According to r2SCAN, against HSE06's band edges, a S interstitial defect in lanthanum bismuth oxide La3BiO6 (space group R-3, #148) has an acceptor transition level relative to the valence band maximum of 1.57 eV and a deepest defect level measured from the nearest band edge of 1.57 eV. At the r2SCAN, against HSE06's band edges level, a Cr-for-Sn substitution in Be2SnGeAs4 (space group I-4, #82) shows an acceptor transition level relative to the valence band maximum of 0.60 eV and a deepest defect level measured from the nearest band edge of 0.60 eV. According to a hydrogen-like model (on r2SCAN's band mass), Cu on Hg's site in HgGa4P4Se (space group R3m) (remark: a hydrogen-like estimate) has an acceptor transition level relative to the valence band maximum of 0.05 eV and a deepest defect level measured from the nearest band edge of 0.05 eV. At the r2SCAN, against HSE06's band edges level, a Ca-for-Y substitution in yttrium aluminum oxide Y4Al4O11 (space group P1, #1) shows an acceptor transition level relative to the valence band maximum of 0.62 eV and a deepest defect level measured from the nearest band edge of 0.62 eV. According to r2SCAN, against HSE06's band edges, a Lu-for-Zr substitution in polar orthorhombic ZrO2 has an acceptor transition level relative to the valence band maximum of 0.79 eV and a deepest defect level measured from the nearest band edge of 0.79 eV. At the r2SCAN, against HSE06's band edges level, Cd on Al's site in GaAl7N8 (space group Cm) shows an acceptor transition level relative to the valence band maximum of 1.31 eV, a deepest defect level measured from the nearest band edge of 1.31 eV, a defect-related photoluminescence (PL) peak energy of 3.46 eV and a classical capture barrier of 6.41 eV. According to r2SCAN, against HSE06's band edges, an O interstitial defect in ordered AlAs0.5P0.5 (space group P-4m2, #115) has an acceptor transition level relative to the valence band maximum of 1.29 eV and a deepest defect level measured from the nearest band edge of 0.63 eV. According to r2SCAN, against HSE06's band edges, a Ca-for-Y substitution in tetragonal YOF (space group P4/nmm, #129) has an acceptor transition level relative to the valence band maximum of 1.39 eV, a deepest defect level measured from the nearest band edge of 1.39 eV, a defect-related photoluminescence (PL) peak energy of 3.75 eV and a classical capture barrier of 2.37 eV. According to r2SCAN+rVV10, against HSE06's band edges, a Cu-for-Be substitution in mercury beryllium telluride HgBeTe2 (space group I-42d, #122) has an acceptor transition level relative to the valence band maximum of 0.09 eV and a deepest defect level measured from the nearest band edge of 0.09 eV. According to r2SCAN, against HSE06's band edges, interstitial S in alpha-NbO2 (space group I41/a) has an acceptor transition level relative to the valence band maximum of 1.21 eV. At the r2SCAN, against HSE06's band edges level, a Li-for-Ca substitution in calcium oxide CaO3 (space group Aea2, #41) shows an acceptor transition level relative to the valence band maximum of 1.55 eV and a deepest defect level measured from the nearest band edge of 1.55 eV. According to r2SCAN, against HSE06's band edges, a Zn-for-Bi substitution in Bi2Ge3O9 (space group P63/m, #176) has an acceptor transition level relative to the valence band maximum of 0.93 eV, a deepest defect level measured from the nearest band edge of 0.93 eV, a defect-related photoluminescence (PL) peak energy of 2.00 eV and a classical capture barrier of 0.63 eV. At the a hydrogen-like model (on r2SCAN+rVV10's band mass) level, a F interstitial defect in ordered InAs0.5P0.5 (space group P-4m2, #115) (remark: a hydrogen-like estimate) shows an acceptor transition level relative to the valence band maximum of 0.02 eV and a deepest defect level measured from the nearest band edge of 0.02 eV. At the r2SCAN, against HSE06's band edges level, a Hg-for-Al substitution in strontium aluminum oxide Sr2Al2O5 (space group Ima2, #46) shows an acceptor transition level relative to the valence band maximum of 1.34 eV and a deepest defect level measured from the nearest band edge of 1.34 eV. At the r2SCAN, against HSE06's band edges level, Cu on Al's site in SrAl4O7 (space group C2/c) shows an acceptor transition level relative to the valence band maximum of 1.70 eV and a deepest defect level measured from the nearest band edge of 1.70 eV. At the r2SCAN+rVV10, against HSE06's band edges level, a P-for-S substitution in ordered Mg0.25Cd0.75S (space group P-43m, #215) shows an acceptor transition level relative to the valence band maximum of 1.24 eV and a deepest defect level measured from the nearest band edge of 1.24 eV.